Simulation summary

hybrid DFT (HSE06) run on Ca2AlF8 (C2/m), (100) facet, 4.4 Å film finished: WF = 7.58 eV
hybrid DFT (HSE06) run on Sc3Zn4Al2 (C2/m), (001) facet, 14.5 Å film finished: WF = 3.75 eV
optB88-vdW run on Ca2PtAu (P4/mmm), (110) facet, 9.9 Å film finished: WF = 3.14 eV
N12 run on La2Rh2Au (P4/mbm), (100) facet, 7.4 Å film finished: WF = 2.24 eV
HISS+SOC run on HfNb2Si2 (P4/mbm), (100) facet, 3.4 Å film finished: WF = 4.03 eV
hybrid DFT (HSE06) run on Ba5Zn4Ga (P4/mmm), (110) surface, 5.6 Å film finished: WF = 2.35 eV
MS1 run on Ti2ZnSn (I4/mmm), (100) facet, 8.0 Å film finished: WF = 4.04 eV
DFT (LDA) run on IrP2 (P21/c), (010) facet, 14.5 Å film finished: WF = 5.28 eV
DFT (r2SCAN) run on In3Sn (I4/mmm), (100) surface, 7.0 Å film finished: WF = 4.25 eV
hybrid DFT (HSE06) run on Pd3ZnIn2 (P4/mmm), (101) surface, 12.0 Å film finished: WF = 4.22 eV
DFT-PBEsol run on CoNi2B (Cmcm), (110) facet, 7.8 Å film finished: WF = 4.90 eV
hybrid DFT (HSE06) run on EuCoGe3 (I4mm), (100) surface, 4.2 Å film finished: WF = 4.12 eV
hybrid DFT (HSE06) run on MgZnGa (C2/m), (001) facet, 14.8 Å film finished: WF = 3.74 eV
rMS-RPBEl run on YAlSi (P-62m), (10-10) facet, 12.1 Å film finished: WF = 2.86 eV
BEEF-vdW run on Sc6AsS5 (C2/m), (010) facet, 16.5 Å film finished: WF = 3.24 eV
DFT-PBEsol run on BaNi3Ga2 (P-1), (001) surface, 13.9 Å film finished: WF = 3.18 eV
DFT (r2SCAN) run on MgNi2Al (Fm-3m), (110) facet, 6.2 Å film finished: WF = 4.42 eV
MS1 run on V3Si2 (P4/mbm), (100) facet, 6.3 Å film finished: WF = 4.40 eV
DFT-PBEsol run on MnNi5Zn6 (Immm), (001) surface, 5.6 Å film finished: WF = 4.58 eV
r2SCAN+SOC run on Au3Sn2Ge2 (C2/m), (110) facet, 11.3 Å film finished: WF = 4.50 eV
DFT-PBEsol run on TiAuZn2 (Fm-3m), (110) facet, 4.4 Å film finished: WF = 4.26 eV
DFT (r2SCAN) run on Pd4NiIn5 (P4/mmm), (110) facet, 6.8 Å film finished: WF = 4.47 eV
hybrid DFT (HSE06) run on TaTe2, two-dimensional crystal finished: WF = 5.03 eV
DFT (LDA) run on V-phase Sc2AlSi2, (100) facet, 16.4 Å film finished: WF = 3.74 eV
DFT (r2SCAN) run on TaNbNi (Fddd), (100) facet, 5.0 Å film finished: WF = 4.28 eV
vdW-DF2 run on Au3SnSb2 (I4/mmm), (100) facet, 4.0 Å film finished: WF = 4.69 eV
OFR2 run on Rh5Si3 (Pbam), (010) facet, 10.1 Å film finished: WF = 4.30 eV
HISS run on Ru3Ga2Al, thin (010)-oriented layer, about 13 Å thick ({110} on the underlying cubic axes), with Ge for the outermost Ga finished: WF = 4.69 eV
DFT (LDA) run on Ag3Cu2Al3 (P3m1), (11-20) facet, 5.7 Å film finished: WF = 4.29 eV
DFT-PBEsol run on Hf2Ni4ZnGa (P-3m1), (10-10) facet, 10.5 Å film finished: WF = 3.92 eV
r2SCAN+SOC run on ZrInSeS (R3m), (11-20) facet, 7.2 Å film finished: WF = 4.13 eV
DFT (r2SCAN) run on Mg5PdCu4 (P4/mmm), (110) facet, 4.4 Å film finished: WF = 3.63 eV